Calculated properties

| Crystal | Symmetry | Case | Functional | Remark | Formation energy [eV] |
|---|---|---|---|---|---|
| ScBiFe2O6 | Amm2, orthorhombic | neutral v_O defect (next to 2 Fe and 1 Sc), 30-atom supercell, elemental reference states | hybrid DFT (HSE06) | not the ground state | 3.88 |
| Au4AgCu2 | Pbam, orthorhombic | neutral Au_Ag defect, 28-atom supercell, elemental reference states | r²SCAN+SOC | doubtful: it includes the strain energy of another functional's geometry | -0.02 |
| NaInSb | P1 | neutral Na interstitial, 36-atom cell, from the pure elements | r²SCAN+rVV10+SOC | doubtful: it includes the strain energy of another functional's geometry | -0.51 |
| MgSc2Sn2 | P4/mbm | neutral Mg vacancy, 30-atom cell, from the pure elements | hybrid DFT (HSE06) | doubtful: it includes the strain energy of another functional's geometry | 1.43 |
| Ti3Nb2CN4 | I4mm, tetragonal | neutral v_C defect, 50-atom supercell, elemental reference states | PET-OMat-S (machine-learned potential) | - | 0.02 |
| Al6PAs3Sb2 | P3m1, trigonal | neutral v_Sb defect (site 1 of 2), 48-atom supercell, elemental reference states | AM05 | doubtful: it includes the strain energy of another functional's geometry | 2.73 |
| SnPt2SSe5 | P3m1, trigonal | neutral v_S defect, 36-atom supercell, elemental reference states | HSE06+D3(BJ) | doubtful: it includes the strain energy of another functional's geometry | 2.48 |
| CoCu6Al | P4/mmm, tetragonal | neutral v_Al defect, 32-atom supercell, elemental reference states | DFT (r2SCAN) | - | 1.84 |
| YZr3Al8 | R3m, rhombohedral | neutral B_i defect, 36-atom supercell, elemental reference states | DFT (r2SCAN) | - | 1.98 |
| SrVZnF6 | P312, trigonal | neutral Va_F defect, 27-atom supercell, elemental reference states | DFT (PBEsol) | - | 4.46 |
| Pt2CuGa3 | R-3c, rhombohedral | neutral v_Pt defect, 24-atom supercell, elemental reference states | SevenNet-0 (machine-learned potential) | - | 2.05 |
| Ba2CaSnTe4 | P2/m, monoclinic | neutral v_Ca defect, 32-atom supercell, elemental reference states | SevenNet-0 (machine-learned potential) | - | 3.54 |